When Ag3NbS4 in P-43m is calculated with GGA-PBEsol, the min. optical phonon freq. at Γ (imag. as negative) is 50.22 1/cm, the direction-averaged optical dielectric constant is 5.299, the n_∞ (orientational average) is 2.302 and the birefringence Δn (n_e − n_o) is 0.000.
We ran GGA-PBE on ordered Al0.75In0.25As in P-43m (ε_[110] = -1%, uniaxial) and found that its min. optical phonon freq. at Γ (imag. as negative) is 67.67 1/cm.
When Ge7C in C2/m is calculated with PET-OMAD-S (machine-learned potential), the min. optical phonon freq. at Γ (imag. as negative) is 46.25 1/cm.
When Ruddlesden-Popper Sr2HfO4 is calculated with optB88-vdW, the min. optical phonon freq. at Γ (imag. as negative) is 48.64 1/cm.
We ran r²SCAN+rVV10 on trigonal Se in P3221 and found that its min. optical phonon freq. at Γ (imag. as negative) is 108.8 1/cm.
We ran PET-OMat-S+D3(BJ) (machine-learned potential) on InSbSeTe2 in R3m and found that its min. optical phonon freq. at Γ (imag. as negative) is 42.56 1/cm.
When rhombohedral MoS2 (+0.75% (0001) biaxial strain) is calculated with PBE+D3(BJ), the min. optical phonon freq. at Γ (imag. as negative) is 284.5 1/cm.
We ran rev-vdW-DF2 on PbO in Pmn21 and found that its min. optical phonon freq. at Γ (imag. as negative) is 51.32 1/cm.
We ran SevenNet-l3i5 (machine-learned potential) on CuBiBr4 in Cmmm (remark: doubtful: it relaxed to a cell whose proportions differ from the given one's by over 8%) and found that its min. optical phonon freq. at Γ (imag. as negative) is -33.05 1/cm.
We ran MACE-MPA-0+D3(BJ) (machine-learned potential) on InAlAsSb in Pmm2 (ε_[001] = +2.4%, uniaxial) and found that its min. optical phonon freq. at Γ (imag. as negative) is 53.04 1/cm.
We ran MACE-MPA-0 (machine-learned potential) on RuFe5Pt2 in Cmmm and found that its min. optical phonon freq. at Γ (imag. as negative) is 81.60 1/cm.
When HfAlN in Pmn21 is calculated with PET-OMAD-S (machine-learned potential), the min. optical phonon freq. at Γ (imag. as negative) is 89.73 1/cm.